Computed values

[LDA] ordered Cd₀.₆Hg₀.₄Te [Cm, no. 8], arsenic incorporated on the tellurium sublattice (next to 4 Cd), 1 in 15 (remark: doubtful: it includes the strain energy of another functional's geometry): energy of substitution = 1.19 eV
[r²SCAN] wolframite-type gallium tantalate [P2/c, no. 13], zinc incorporated on the tantalum sublattice, 1 in 4: energy of substitution = 11.40 eV
[GGA-PBEsol] VAl₄O₇ [Cmcm, no. 63], niobium incorporated on the vanadium sublattice, 1 in 4 (remark: doubtful): energy of substitution = 1.37 eV
[r²SCAN] corundum-type Ti2O3 [R-3c], Pb substituting for Ti, 1 in 16: energy of substitution = 5.82 eV
[PET-OMAD-S (machine-learned potential)] Ti2Ag [I4/mmm], Ga substituting for Ti, 1 in 18: energy of substitution = -0.47 eV
[GGA-PBEsol] Mg2C [Fm-3m], Sn substituting for Mg, 1 in 32: energy of substitution = 2.75 eV
[optB86b-vdW] Y₂I₃ [C2/m, no. 12], zirconium incorporated on the yttrium sublattice (9-fold site), 1 in 12 (remark: doubtful: it includes the strain energy of another functional's geometry): energy of substitution = 1.28 eV
[HSE] In4Ga4P3As5 [Pm], Si substituting for As (site 3 of 5), 1 in 10 (remark: doubtful): energy of substitution = 1.90 eV
[GGA-PBEsol] Ni2Cu4Al9 [P-3m1], Fe substituting for Ni, 1 in 6: energy of substitution = 0.34 eV
[r²SCAN] Ti₃Pd₅ [P4/mmm, no. 123], sodium incorporated on the titanium sublattice (next to 10 Pd and 4 Ti), 1 in 12: energy of substitution = 2.60 eV
[AM05] Sc₂AsS [R3̄m, no. 166], lanthanum incorporated on the scandium sublattice, 1 in 14 (remark: doubtful: it includes the strain energy of another functional's geometry): energy of substitution = 0.26 eV
[r²SCAN] Cd2HgSe3 [Imm2], As substituting for Hg, 1 in 5 (remark: doubtful): energy of substitution = 1.99 eV
[rVV10] stannite-type copper zinc germanium selenide, gallium incorporated on the germanium sublattice, 1 in 4 (remark: doubtful: it includes the strain energy of another functional's geometry): energy of substitution = -0.86 eV
[r²SCAN] Hf₂Sb [I4/mmm, no. 139], bismuth incorporated on the antimony sublattice, 1 in 16: energy of substitution = 0.87 eV
[GGA-PBEsol] Cu₂HgSiSTe₃ [Cm, no. 8], antimony incorporated on the tellurium sublattice (site 1 of 2), 1 in 12: energy of substitution = 0.65 eV
[r2SCAN+D3(BJ)-ATM] Fr₂AgInCl₆ [Fm3̄m, no. 225], oxygen incorporated on the chlorine sublattice, 1 in 24: energy of substitution = 2.56 eV